Calculated properties

## MoReTe4, two-dimensional (2D) nanosheet
PBE results
work function φ: 4.35 eV

## 3R graphite (C)
r²SCAN+rVV10 results
calculated band gap Eg: 0.00 eV
expt.: C (diamond, Fd-3m): band gap = 5.5 eV (bulk)